Relaxed structures from a DFT study of Nb on Al's site in InAl3As4 (P-43m)

They can include metastable forms and reference structures, such as a clean host or a free molecule. Learned potentials proposed many of the starting structures, and made any amorphous part.

A periodic cell (Al17As24In6Nb, charge +2), relaxed in r2SCAN with forces of up to 0.11 eV/Å left:
48
Lattice="-5.7807 -5.7807 5.7807 -5.7807 5.7807 5.7807 -5.7807 0 -11.5614" pbc="T T T"
As -7.315 1.494 -7.275
Al -8.63 -2.842 -5.82
In -5.706 -0.024 -5.757
Al -8.715 2.936 -5.739
As -10.038 -4.281 -4.279
As -7.274 -1.496 -4.283
As -10.062 1.505 -4.269
Nb -11.568 -2.877 -2.885
Al -2.89 -0.015 -2.89
Al -8.614 0.051 -2.926
Al -11.563 2.899 -2.89
Al -5.772 2.885 -2.883
As -7.264 -4.275 -1.509
As -10.009 -1.489 -1.497
As -4.267 -1.514 -1.51
As -13.067 1.51 -1.51
As -7.267 1.508 -1.497
As -10.043 4.257 -1.512
Al -8.614 -2.929 0.038
In -11.596 0.031 0.028
In -5.774 -0.021 -0.013
In -0.076 -0.024 -0.028
Al -8.656 2.88 0.003
As -10.043 -4.267 1.514
As -13.057 -1.512 1.509
As -7.277 -1.495 1.508
As -10.036 1.494 1.5
As -4.302 1.505 1.511
As -7.293 4.272 1.506
Al -2.936 -0.034 2.843
Al -5.793 -2.895 2.882
Al -14.408 -0.032 2.938
Al -8.673 -0.018 2.891
Al -11.54 2.886 2.883
Al -5.808 2.886 2.898
As -7.302 -4.264 4.268
As -10.065 -1.5 4.27
As -4.287 -1.516 4.273
As -7.309 1.492 4.283
As -4.292 4.282 4.284
Al -8.732 -2.931 5.745
In -5.748 0.028 5.75
In -11.567 -0.018 5.786
Al -8.686 2.88 5.779
As -7.336 -1.486 7.277
As -10.078 1.509 7.278
As -7.298 4.26 7.291
Al -8.732 0.05 8.708

A periodic cell (Al17As24In6Nb, atomic moments summing to 1.4 μB), relaxed in r2SCAN with forces of up to 0.13 eV/Å left:
48
Lattice="-5.7807 -5.7807 5.7807 -5.7807 5.7807 5.7807 -5.7807 0 -11.5614" pbc="T T T"
As -10.074 -1.525 -7.266
As -7.369 1.451 -7.236
Al -8.634 -2.89 -5.799
In -5.768 -0.011 -5.782
Al -8.713 2.888 -5.758
As -9.981 -4.326 -4.319
As -7.273 -1.503 -4.274
As -10.073 1.497 -4.26
Nb -11.566 -2.886 -2.887
Al -8.631 0.033 -2.896
Al -2.891 -0.004 -2.891
Al -11.565 2.894 -2.89
As -7.269 -4.285 -1.499
As -9.967 -1.461 -1.461
As -4.274 -1.508 -1.506
As -13.056 1.5 -1.518
As -7.263 1.527 -1.506
As -10.047 4.274 -1.515
Al -8.628 -2.897 0.025
In -11.553 0.006 0
In -5.787 -0.01 -0.009
In -0.012 -0.008 -0.002
Al -8.669 2.894 -0.005
As -10.043 -4.28 1.496
As -13.052 -1.522 1.484
As -7.277 -1.495 1.524
As -1.515 -1.503 1.513
As -10.052 1.513 1.504
As -4.296 1.495 1.501
As -7.287 4.276 1.503
Al -11.548 -2.891 2.871
Al -5.799 -2.892 2.908
Al -14.411 -0.027 2.89
Al -8.672 0.008 2.89
Al -2.935 -0.028 2.892
Al -11.557 2.888 2.894
Al -5.79 2.889 2.888
As -7.302 -4.279 4.285
As -10.065 -1.499 4.254
As -7.294 1.513 4.277
As -4.291 4.274 4.274
Al -8.715 -2.897 5.758
In -11.555 -0.01 5.783
In -5.791 0.005 5.777
Al -8.675 2.894 5.787
As -7.377 -1.458 7.243
As -10.082 1.526 7.286
Al -8.715 0.033 8.677

A periodic cell (Al17As24In6Nb, charge -2, atomic moments summing to 2.2 μB), relaxed in r2SCAN:
48
Lattice="-5.7807 -5.7807 5.7807 -5.7807 5.7807 5.7807 -5.7807 0 -11.5614" pbc="T T T"
As -7.291 -1.474 -10.032
As -10.059 -1.543 -7.251
As -7.441 1.469 -7.207
Al -8.596 -2.925 -5.81
In -5.794 0.045 -5.818
In -11.543 -5.737 -5.746
Al -8.748 2.858 -5.748
As -9.921 -4.289 -4.338
As -7.256 -1.509 -4.287
As -10.096 1.461 -4.245
Nb -11.571 -2.944 -2.873
Al -5.779 -2.89 -2.89
Al -8.646 -0.011 -2.883
Al -2.895 -0.004 -2.89
Al -11.564 2.873 -2.891
As -7.264 -4.279 -1.489
As -9.937 -1.514 -1.46
As -4.281 -1.498 -1.499
As -13.028 1.462 -1.538
As -7.279 1.54 -1.517
As -10.054 4.301 -1.53
Al -8.623 -2.879 0.036
In -11.511 -0.044 -0.029
In -5.808 0.005 -0.009
Al -8.684 2.917 -0.017
As -10.041 -4.28 1.498
As -13.066 -1.532 1.466
As -10.054 1.527 1.499
As -4.303 1.505 1.49
As -7.285 4.288 1.498
As -7.261 -1.485 1.557
Al -11.563 -2.882 2.85
Al -5.787 -2.887 2.93
Al -14.403 0.001 2.862
Al -8.668 0.036 2.894
Al -2.953 -0.005 2.917
Al -5.791 2.896 2.89
As -10.082 -1.487 4.225
As -7.306 -4.284 4.285
As -7.288 1.532 4.286
As -4.306 4.273 4.284
Al -8.721 -2.877 5.745
In -11.538 0.004 5.783
In -5.822 -0.047 5.799
Al -8.661 2.921 5.798
As -7.393 -1.511 7.233
As -10.066 1.536 7.296
Al -8.695 -0.012 8.658

A periodic cell (Al17As24In6Nb, charge -4), relaxed in r2SCAN:
48
Lattice="-5.7807 -5.7807 5.7807 -5.7807 5.7807 5.7807 -5.7807 0 -11.5614" pbc="T T T"
As -7.299 -1.449 -10.031
Al -8.634 0.086 -8.576
As -7.179 1.647 -7.334
As -10.055 -1.455 -7.219
In -5.846 0.042 -5.807
Al -8.643 2.861 -5.802
In -11.477 -5.686 -5.666
Al -8.701 -2.911 -5.721
As -10.132 1.557 -4.358
As -7.222 -1.559 -4.315
As -4.301 1.439 -4.19
As -10.075 -4.133 -4.112
As -12.964 -1.552 -4.133
Al -9.231 -0.538 -3.388
Al -11.56 2.924 -2.885
Al -2.882 -0.002 -2.822
Al -5.757 2.892 -2.795
Nb -10.932 -2.268 -2.245
As -7.327 1.511 -1.587
As -13.172 1.621 -1.575
As -4.326 -1.475 -1.459
As -15.815 -1.443 -1.486
As -10.054 4.297 -1.475
As -9.375 -0.898 -0.935
Al -9.135 -3.319 -0.444
In -11.961 -0.348 -0.363
In -5.926 0.036 0.039
Al -8.688 2.811 -0.007
As -10.214 1.385 1.366
As -7.35 -1.619 1.483
As -4.279 1.507 1.519
As -7.312 4.272 1.528
As -13.128 -1.587 1.606
Al -8.68 0.016 2.768
Al -5.789 -2.798 2.922
Al -14.475 0.007 2.862
Al -11.514 2.837 2.857
Al -5.759 2.928 2.913
As -12.988 1.411 4.238
As -7.35 1.559 4.224
As -7.252 -4.252 4.329
As -9.958 -1.486 4.285
In -11.533 -0.046 5.793
In -5.929 0.007 5.784
Al -8.698 2.929 5.789
Al -8.605 -2.836 5.872
As -10.091 1.544 7.297
Al -8.65 0.016 8.603

A periodic cell (Al17As24In6Nb, charge -4, atomic moments summing to 2.3 μB), relaxed in r2SCAN:
48
Lattice="-5.7807 -5.7807 5.7807 -5.7807 5.7807 5.7807 -5.7807 0 -11.5614" pbc="T T T"
As -7.315 -1.477 -10.025
Al -8.687 0.023 -8.585
As -7.288 1.559 -7.309
As -10.055 -1.513 -7.208
In -5.83 0.053 -5.799
Al -8.661 2.845 -5.773
In -11.497 -5.75 -5.687
Al -8.635 -2.96 -5.743
As -7.239 -1.555 -4.313
As -10.115 1.518 -4.318
As -10.03 -4.226 -4.19
As -13.038 -1.552 -4.204
Al -9.436 -0.758 -3.526
Al -11.563 2.886 -2.884
Al -2.909 0.036 -2.823
Nb -11.172 -2.511 -2.456
As -13.094 1.507 -1.561
As -7.298 1.599 -1.55
As -7.283 -4.303 -1.515
As -15.816 -1.475 -1.493
As -4.343 -1.451 -1.453
As -10.058 4.289 -1.483
As -9.3 -0.871 -1.132
In -11.675 -0.304 -0.286
Al -8.841 -2.968 -0.133
In -5.935 0.076 0.018
Al -8.657 2.86 0.012
As -10.184 1.452 1.416
As -13.061 -1.561 1.542
As -7.314 -1.573 1.546
As -4.297 1.497 1.538
As -7.319 4.324 1.545
As -10.084 -4.277 1.561
Al -8.686 0.063 2.806
Al -14.449 -0.02 2.855
Al -11.544 2.866 2.887
Al -5.772 2.945 2.901
Al -11.526 -2.845 3.004
Al -5.792 -2.844 2.961
As -7.335 1.583 4.225
As -9.976 -1.432 4.288
As -7.279 -4.266 4.357
In -11.568 0.007 5.787
In -5.92 0.01 5.775
Al -8.709 2.936 5.786
Al -8.666 -2.843 5.852
As -10.091 1.546 7.309
Al -8.659 -0.005 8.607

A periodic cell (Al17As24In6Nb, charge -3, atomic moments summing to 1.9 μB), relaxed in r2SCAN:
48
Lattice="-5.7807 -5.7807 5.7807 -5.7807 5.7807 5.7807 -5.7807 0 -11.5614" pbc="T T T"
As -7.291 -1.47 -10.042
Al -8.703 -0.009 -8.613
As -7.367 1.507 -7.274
As -10.076 -1.507 -7.207
In -5.823 0.013 -5.82
In -11.506 -5.741 -5.729
Al -8.658 -2.872 -5.7
Al -8.701 2.855 -5.733
As -10.032 -4.229 -4.217
As -7.237 -1.49 -4.229
As -10.104 1.476 -4.227
Al -2.89 0.014 -2.886
Al -8.578 0.057 -2.865
Al -11.568 2.913 -2.861
Nb -11.478 -2.638 -2.654
As -7.228 -4.262 -1.502
As -15.833 -1.495 -1.496
As -4.285 -1.478 -1.492
As -13.115 1.619 -1.504
As -7.236 1.608 -1.489
As -10.037 4.3 -1.495
As -9.673 -1.3 -1.259
In -12.178 -0.698 -0.704
In -5.824 0.01 0.011
Al -8.539 -2.889 0.065
Al -8.751 2.848 0.064
As -10.236 1.37 1.331
As -10.039 -4.27 1.484
As -4.29 1.507 1.517
As -7.294 4.285 1.501
As -13.117 -1.534 1.589
As -7.253 -1.469 1.617
Al -8.743 0.129 2.816
Al -11.464 2.845 2.836
Al -11.522 -2.843 2.872
Al -14.437 0.039 2.896
Al -5.782 2.917 2.907
Al -5.773 -2.869 2.958
As -10.02 -1.468 4.227
As -7.291 -4.28 4.305
As -7.301 1.535 4.278
Al -8.703 -2.867 5.769
In -11.542 -0.012 5.768
In -5.866 -0.024 5.832
Al -8.675 2.922 5.795
As -7.4 -1.512 7.287
As -10.093 1.547 7.292
Al -8.669 0.048 8.67

A periodic cell (Al17As24In6Nb, charge -3, atomic moments summing to 2.5 μB), relaxed in r2SCAN:
48
Lattice="-5.7807 -5.7807 5.7807 -5.7807 5.7807 5.7807 -5.7807 0 -11.5614" pbc="T T T"
As -10.086 -1.546 -7.212
As -7.46 1.462 -7.237
In -5.8 0.063 -5.851
In -11.519 -5.745 -5.718
Al -8.655 -2.908 -5.71
Al -8.736 2.863 -5.746
As -7.236 -1.476 -4.279
As -10.061 -4.214 -4.213
As -10.124 1.488 -4.243
Al -2.908 0.009 -2.878
Al -8.561 0.113 -2.913
Al -11.595 2.894 -2.862
Nb -11.554 -2.717 -2.61
As -7.258 -4.295 -1.495
As -4.293 -1.512 -1.513
As -13.1 1.529 -1.508
As -7.22 1.609 -1.505
As -10.058 4.295 -1.52
As -9.656 -1.405 -1.43
In -11.665 -0.286 -0.28
In -5.817 -0.005 -0.016
Al -8.728 2.875 0.004
Al -8.558 -2.895 0.066
As -10.172 1.424 1.392
As -10.046 -4.263 1.49
As -13.1 -1.531 1.517
As -1.531 -1.474 1.53
As -4.311 1.497 1.501
As -7.316 4.28 1.505
As -7.246 -1.474 1.596
Al -11.527 -2.836 2.863
Al -14.454 0.038 2.867
Al -2.977 -0.036 2.937
Al -8.702 0.084 2.854
Al -11.55 2.853 2.858
Al -5.796 2.911 2.893
Al -5.792 -2.89 2.959
As -10.033 -1.47 4.241
As -7.308 -4.293 4.31
As -7.31 1.551 4.266
As -4.299 4.29 4.281
Al -8.701 -2.866 5.782
In -11.555 -0.021 5.775
In -5.863 -0.032 5.809
Al -8.684 2.924 5.796
As -7.379 -1.497 7.293
As -10.102 1.536 7.287
Al -8.698 0.023 8.659

A periodic cell (Al17As24In6Nb, charge -1, atomic moments summing to 1.9 μB), relaxed in r2SCAN with forces of up to 0.12 eV/Å left:
48
Lattice="-5.7807 -5.7807 5.7807 -5.7807 5.7807 5.7807 -5.7807 0 -11.5614" pbc="T T T"
As -7.3 -1.487 -10.037
As -10.076 -1.544 -7.238
As -7.425 1.458 -7.245
Al -8.607 -2.909 -5.786
In -5.791 0.02 -5.818
Al -8.74 2.87 -5.772
In -11.551 -5.756 -5.745
In -11.595 -0.033 -5.744
As -9.931 -4.312 -4.308
As -7.249 -1.499 -4.28
As -10.081 1.483 -4.248
Nb -11.568 -2.904 -2.88
Al -8.617 0.022 -2.891
Al -2.892 0.003 -2.891
Al -11.567 2.888 -2.89
As -7.253 -4.286 -1.502
As -9.92 -1.478 -1.483
As -4.273 -1.503 -1.504
As -13.049 1.484 -1.529
As -7.259 1.544 -1.511
As -10.045 4.29 -1.527
Al -8.612 -2.886 0.014
In -11.525 -0.031 -0.042
In -5.798 -0.004 -0.009
Al -8.676 2.906 -0.012
As -10.036 -4.279 1.481
As -13.052 -1.535 1.455
As -7.272 -1.492 1.538
As -10.055 1.512 1.492
As -4.311 1.495 1.505
As -7.288 4.282 1.501
Al -11.548 -2.886 2.85
Al -5.803 -2.891 2.928
Al -14.387 -0.025 2.867
Al -8.671 0.024 2.891
Al -2.962 -0.03 2.915
Al -11.548 2.89 2.887
Al -5.798 2.891 2.894
As -10.07 -1.497 4.239
As -7.312 -4.279 4.301
As -7.288 1.511 4.289
As -4.313 4.28 4.28
Al -8.731 -2.885 5.769
In -11.541 -0.006 5.784
Al -8.667 2.904 5.793
As -7.418 -1.477 7.262
As -10.085 1.542 7.291
Al -8.726 0.021 8.669

A periodic cell (Al17As24In6Nb, charge +1, atomic moments summing to 0.7 μB), relaxed in r2SCAN with forces of up to 0.15 eV/Å left:
48
Lattice="-5.7807 -5.7807 5.7807 -5.7807 5.7807 5.7807 -5.7807 0 -11.5614" pbc="T T T"
As -7.369 1.48 -7.273
Al -8.624 -2.869 -5.817
In -11.55 -0.012 -5.779
In -5.727 0.001 -5.798
Al -8.715 2.908 -5.751
As -9.973 -4.296 -4.291
As -7.259 -1.489 -4.302
As -10.069 1.497 -4.268
Nb -11.562 -2.886 -2.89
Al -8.609 0.044 -2.924
Al -2.887 -0.018 -2.894
Al -11.562 2.893 -2.895
As -7.254 -4.284 -1.513
As -9.951 -1.489 -1.505
As -4.266 -1.521 -1.515
As -13.055 1.5 -1.519
As -7.256 1.516 -1.51
As -10.039 4.263 -1.523
Al -8.609 -2.919 0.024
In -11.569 -0.008 -0.013
In -5.778 -0.021 -0.018
In -0.047 0.001 0.004
Al -8.658 2.882 -0.009
As -10.035 -4.277 1.498
As -13.047 -1.527 1.488
As -7.275 -1.497 1.511
As -1.518 -1.513 1.512
As -10.039 1.485 1.482
As -4.305 1.495 1.506
As -7.286 4.263 1.506
Al -11.541 -2.898 2.878
Al -5.803 -2.898 2.893
Al -14.396 -0.036 2.906
Al -8.671 -0.012 2.888
Al -2.943 -0.037 2.869
Al -11.542 2.882 2.867
Al -5.798 2.881 2.907
As -7.305 -4.276 4.278
As -10.064 -1.504 4.26
As -4.294 -1.531 4.283
As -7.299 1.483 4.292
As -4.298 4.289 4.293
Al -8.729 -2.919 5.752
In -11.559 -0.02 5.785
Al -8.68 2.88 5.783
As -7.386 -1.488 7.277
As -10.085 1.516 7.284
Al -8.729 0.043 8.694

A periodic cell (Al17As24In6Nb, charge -2, atomic moments summing to 2.3 μB), relaxed in r2SCAN with forces of up to 0.11 eV/Å left:
48
Lattice="-5.7807 -5.7807 5.7807 -5.7807 5.7807 5.7807 -5.7807 0 -11.5614" pbc="T T T"
As -7.397 1.5 -7.273
As -10.072 -1.522 -7.215
In -5.814 0.029 -5.846
Al -8.734 2.859 -5.768
In -11.528 -5.744 -5.712
Al -8.665 -2.91 -5.719
As -7.244 -1.487 -4.281
As -10.073 -4.211 -4.202
As -10.112 1.476 -4.245
Al -2.903 0.01 -2.888
Al -8.563 0.081 -2.911
Al -11.594 2.897 -2.874
Nb -11.546 -2.62 -2.649
As -7.24 -4.298 -1.495
As -4.286 -1.504 -1.508
As -13.106 1.53 -1.513
As -7.231 1.589 -1.506
As -10.055 4.294 -1.526
As -9.654 -1.396 -1.367
In -11.663 -0.242 -0.247
In -5.816 -0.007 -0.01
Al -8.72 2.882 0.001
Al -8.527 -2.911 0.089
As -10.159 1.439 1.404
As -10.049 -4.272 1.478
As -13.108 -1.528 1.503
As -1.533 -1.484 1.523
As -4.315 1.497 1.503
As -7.314 4.273 1.502
As -7.24 -1.479 1.601
Al -11.543 -2.843 2.849
Al -14.446 0.033 2.863
Al -2.949 -0.013 2.933
Al -8.71 0.063 2.855
Al -11.54 2.872 2.864
Al -5.801 2.903 2.9
Al -5.785 -2.885 2.97
As -10.05 -1.487 4.231
As -7.307 -4.294 4.309
As -7.317 1.531 4.278
As -4.312 4.287 4.289
Al -8.724 -2.886 5.763
In -11.545 -0.03 5.782
In -5.864 -0.035 5.815
Al -8.692 2.905 5.802
As -7.432 -1.494 7.268
As -10.109 1.536 7.301
Al -8.714 0.02 8.669

A periodic cell (Al35As48In12Nb, charge +2), relaxed in r2SCAN:
96
Lattice="5.7807 11.5614 5.7807 5.7807 5.7807 -11.5614 -5.7807 11.5614 -5.7807" pbc="T T T"
As 4.258 13.062 -13.064
As 1.504 15.821 -13.068
Al 2.898 14.452 -11.544
In 0.05 17.32 -11.524
Al 2.937 20.199 -11.518
As 4.26 10.057 -10.052
As 1.497 13.072 -10.057
As -1.516 15.843 -10.065
As 4.279 15.845 -10.057
As 4.29 21.628 -10.056
As 7.297 13.09 -10.043
As 1.513 18.859 -10.035
Nb 5.781 8.659 -8.665
Al 0.004 14.472 -8.666
Al 5.784 14.474 -8.668
Al 2.9 17.337 -8.658
Al 0.006 20.239 -8.65
Al 5.781 20.223 -8.672
Al 2.888 23.104 -8.667
Al 5.779 25.994 -8.671
Al 2.845 11.601 -8.626
As 4.234 7.277 -7.276
As 1.484 10.059 -7.283
As 7.307 10.065 -7.285
As -1.51 13.074 -7.299
As 4.266 13.093 -7.297
As 1.503 15.846 -7.279
As 7.285 15.847 -7.282
As 4.268 18.86 -7.289
As 1.503 21.623 -7.274
As 7.272 21.628 -7.284
As 4.262 24.631 -7.296
Al -2.893 8.668 -5.769
In -0.002 11.589 -5.771
In 5.726 11.606 -5.75
Al 8.662 14.448 -5.794
Al -2.846 14.504 -5.82
Al 2.884 14.467 -5.769
In 5.766 17.347 -5.791
In 11.505 17.323 -5.816
In 0.013 17.372 -5.784
Al 2.888 20.235 -5.775
Al 8.622 20.197 -5.82
In 5.764 23.131 -5.781
Al 2.844 8.718 -5.734
As 1.493 7.281 -4.277
As -1.492 10.053 -4.279
As 4.278 10.054 -4.261
As -4.24 13.06 -4.28
As 1.515 13.074 -4.268
As 7.301 13.06 -4.277
As -1.483 15.844 -4.279
As 4.278 15.844 -4.277
As 10.055 15.822 -4.275
As 1.513 18.858 -4.262
As 7.271 18.853 -4.271
As 4.269 21.626 -4.276
Al 2.896 5.795 -2.893
Al 0.007 8.675 -2.877
Al 2.887 11.566 -2.878
Al 5.77 14.445 -2.902
Al 0.021 14.459 -2.885
Al 2.888 17.337 -2.889
Al 8.622 17.295 -2.933
Al -2.841 17.382 -2.93
Al 0.004 20.244 -2.892
Al 5.758 20.236 -2.891
Al 2.884 23.126 -2.897
Al -2.844 11.518 -2.845
As 1.502 4.275 -1.522
As 4.269 7.297 -1.509
As 1.506 10.06 -1.5
As -1.494 13.075 -1.51
As 4.271 13.073 -1.51
As 1.51 15.841 -1.499
As 7.27 15.831 -1.504
As -1.498 18.858 -1.503
As 4.258 18.859 -1.511
As 1.513 21.629 -1.492
In 0.054 5.828 -0.029
Al 2.903 8.687 -0.001
In 0.012 11.567 0.01
In 5.779 11.575 -0.002
Al 8.667 14.448 -0.008
Al 2.892 14.451 -0.001
In 0.012 17.349 -0.002
In 5.763 17.352 -0.013
As 4.284 10.064 1.503
As 1.513 13.073 1.51
As 7.29 13.074 1.504
As 4.276 15.841 1.496
As 1.512 18.847 1.514
Al 2.885 11.552 2.879
Al 5.779 14.456 2.868
Al 2.889 17.326 2.886
As 4.264 13.084 4.253

A periodic cell (Al35As48In12Nb, atomic moments summing to 1.4 μB), relaxed in r2SCAN:
96
Lattice="5.7807 11.5614 5.7807 5.7807 5.7807 -11.5614 -5.7807 11.5614 -5.7807" pbc="T T T"
Al 0.001 14.454 -14.448
As 4.26 13.07 -13.07
As 1.503 15.842 -13.062
In -0.004 11.57 -11.565
Al 2.887 14.454 -11.559
In -0.006 17.343 -11.55
Al 2.922 20.232 -11.534
As 4.213 10.087 -10.09
As 1.496 13.081 -10.058
As -1.514 15.835 -10.05
As 4.282 15.835 -10.061
As 1.513 18.849 -10.051
As 7.293 18.845 -10.046
As 4.294 21.624 -10.044
As 7.291 24.632 -10.048
Nb 5.782 8.659 -8.664
Al 2.86 11.575 -8.669
Al 5.782 14.448 -8.671
Al 0.001 14.46 -8.675
Al 2.893 17.332 -8.673
Al 0.001 20.23 -8.671
Al 5.783 20.228 -8.67
Al 2.891 23.115 -8.666
Al 8.669 23.112 -8.671
As 1.495 10.056 -7.282
As -1.495 13.069 -7.307
As 4.267 13.069 -7.294
As 1.506 15.836 -7.286
As 7.282 15.834 -7.281
As 4.268 18.849 -7.296
As 10.046 18.851 -7.29
As 1.501 21.616 -7.282
As 7.27 21.619 -7.293
As 4.266 24.637 -7.291
As 4.191 7.244 -7.248
As 7.354 10.094 -7.245
In -0.009 5.787 -5.778
Al -2.888 8.667 -5.776
Al 2.856 8.67 -5.752
In 0 11.571 -5.78
In 5.781 11.575 -5.775
Al 2.89 14.448 -5.78
Al -2.859 14.455 -5.802
Al 8.673 14.453 -5.776
In 5.773 17.344 -5.784
In 0.007 17.351 -5.785
Al 2.892 20.23 -5.782
Al 8.64 20.228 -5.797
As 1.491 7.278 -4.251
As -1.484 10.042 -4.282
As 4.278 10.053 -4.28
As -4.198 13.026 -4.309
As 1.513 13.065 -4.27
As 7.293 13.071 -4.264
As -1.49 15.84 -4.281
As 4.275 15.832 -4.279
As 10.059 15.84 -4.275
As 1.516 18.847 -4.273
As 7.28 18.842 -4.272
As 4.28 21.616 -4.282
Al -0.001 2.887 -2.887
Al 2.886 5.773 -2.882
Al -0.002 8.664 -2.878
Al -2.857 11.53 -2.886
Al 2.888 11.546 -2.889
Al 0.007 14.45 -2.889
Al 5.768 14.44 -2.889
Al 2.89 17.33 -2.889
Al 8.634 17.305 -2.888
Al -2.855 17.358 -2.89
Al 0.016 20.237 -2.894
Al 5.777 20.23 -2.89
Al 2.896 23.117 -2.893
As 1.5 4.273 -1.498
As 4.27 7.289 -1.511
As 1.503 10.05 -1.498
As -1.502 13.07 -1.506
As 4.26 13.063 -1.511
As 1.503 15.836 -1.498
As 7.258 15.816 -1.494
As 4.265 18.849 -1.512
As -1.491 18.87 -1.507
As 1.515 21.616 -1.506
In -0.002 5.793 -0.004
Al 2.893 8.668 0.004
In 0.006 11.566 0.002
In 5.779 11.568 -0.002
Al 2.889 14.447 0.005
Al 8.666 14.447 0.006
In 0.003 17.351 0.002
As 1.513 7.285 1.512
As 4.283 10.055 1.503
As 7.287 13.064 1.513
As 4.276 15.834 1.505
Al 2.893 11.549 2.894
In 5.782 11.561 5.772

A periodic cell (Al35As48In12Nb, charge -1, atomic moments summing to 1.8 μB), relaxed in r2SCAN:
96
Lattice="5.7807 11.5614 5.7807 5.7807 5.7807 -11.5614 -5.7807 11.5614 -5.7807" pbc="T T T"
Al 0 14.465 -14.446
As 4.256 13.061 -13.063
As 1.501 15.857 -13.062
In 0.008 11.569 -11.566
Al 2.879 14.457 -11.567
In -0.044 17.382 -11.593
In 5.776 23.131 -11.557
In 5.745 11.538 -11.536
Al 2.941 20.231 -11.541
As 4.138 10.079 -10.097
As 1.49 13.095 -10.058
As -1.512 15.842 -10.056
As 4.287 15.829 -10.067
As 1.512 18.844 -10.072
As 7.301 18.839 -10.039
As 4.3 21.62 -10.033
As 7.286 24.634 -10.048
Nb 5.779 8.702 -8.678
Al 2.839 11.565 -8.679
Al 5.784 14.431 -8.674
Al -0.009 14.463 -8.685
Al 2.887 17.329 -8.688
Al 0.001 20.225 -8.689
Al 5.783 20.229 -8.671
Al 2.896 23.119 -8.665
Al 8.664 23.113 -8.672
As 4.157 7.264 -7.283
As 1.482 10.051 -7.28
As 4.268 13.046 -7.301
As -1.493 13.066 -7.315
As 1.51 15.828 -7.293
As 7.28 15.825 -7.282
As 4.265 18.841 -7.304
As 10.047 18.847 -7.271
As 1.498 21.615 -7.289
As 7.264 21.614 -7.305
As 4.27 24.639 -7.285
As 7.418 10.072 -7.246
Al 2.884 2.883 -5.767
In 0.002 5.783 -5.775
Al 2.847 8.647 -5.768
In 5.817 11.538 -5.813
In -0.014 11.561 -5.779
Al -2.853 14.431 -5.785
Al 2.895 14.43 -5.791
Al 8.681 14.458 -5.768
In 0.015 17.344 -5.788
In 5.769 17.337 -5.786
Al 2.893 20.227 -5.789
Al 8.62 20.226 -5.792
In -5.746 11.598 -5.746
As -1.479 10.019 -4.277
As 4.279 10.046 -4.304
As -4.157 13.035 -4.274
As 1.512 13.055 -4.276
As 7.29 13.063 -4.27
As -1.478 15.836 -4.283
As 4.272 15.819 -4.283
As 10.059 15.855 -4.271
As 1.52 18.846 -4.274
As 7.265 18.834 -4.273
As 4.281 21.615 -4.291
As 1.496 7.266 -4.237
Al -0.002 2.883 -2.871
Al 2.881 5.756 -2.871
Al -0.003 8.642 -2.874
Al -2.843 11.533 -2.892
Al 2.891 11.529 -2.901
Al 0.014 14.444 -2.889
Al 5.767 14.425 -2.89
Al -2.836 17.346 -2.876
Al 2.893 17.324 -2.89
Al 8.623 17.311 -2.876
Al 0.027 20.242 -2.888
Al 5.773 20.225 -2.892
Al 2.898 23.11 -2.892
As 1.501 4.262 -1.476
As 4.276 7.283 -1.515
As 1.507 10.035 -1.5
As -1.487 13.063 -1.506
As 4.252 13.052 -1.516
As 1.504 15.835 -1.494
As 7.251 15.798 -1.493
As 4.267 18.84 -1.51
As -1.484 18.883 -1.506
As 1.514 21.622 -1.498
Al 2.891 8.65 0.006
In 0.017 11.562 0
In 5.777 11.564 -0.002
Al 2.892 14.444 0.008
Al 2.894 20.223 0.003
As 1.515 7.26 1.513
As 4.284 10.045 1.504
As 7.282 13.058 1.519
As 4.279 15.831 1.509
Al 2.904 11.544 2.905
